DFT results

Compound & Symmetry & System & Functional & Result & measured \\
\hline
tetragonal SrTiO3 & I4/mcm & -3% biaxial strain in the (001) plane, other dimensions held & GGA-PBEsol & energy relative to the unstrained cell 30.37 meV/atom; mean in-plane stress, positive in tension -14.22 GPa & - \\
MoCr3Nb2 & No. 166 & - & r²SCAN+rVV10 & volume 14.5 Å³/atom & - \\
Ir2SrO6 & No. 162 & uniaxially strained by +2.25% along [0001], zero transverse strain & r²SCAN & density of states within about 0.2 eV of the Fermi level 0.563 states/eV per atom; spin polarisation near the Fermi level 44.26 %; largest spin moment on one atom 0.602 μB; energy relative to the unstrained cell 1.691 meV/atom; uniaxial stress, positive in tension 1.997 GPa & - \\
Cu3MoS4 & No. 215 & - & SevenNet-0 (machine-learned potential) & volume 20.3 Å³/atom & - \\
VZrHfTe6 & No. 8 & ferromagnetic (010) planes stacked antiferromagnetically & HSE06+D3(BJ) & largest spin moment on one atom 2.043 μB & - \\
rhombohedral S & R-3 & at 8 GPa & HSE06+D3 & change in volume -31.44 % & - \\
lead monotelluride & No. 194 & uniaxially strained by +2% along [0001], zero transverse strain & HSE06 & mean distance to the nearest neighbour 3.303 Å; shortest distance from Te to its first shell of neighbours 3.303 Å; longest distance from Te to its first shell of neighbours 3.303 Å & - \\
tellurium & No. 221 & under an applied pressure of 6 GPa & HSE06 & calculated band gap 0.00 eV & Te (trigonal) at ambient pressure: band gap 0.32 eV (low (cryogenic) temperature) \\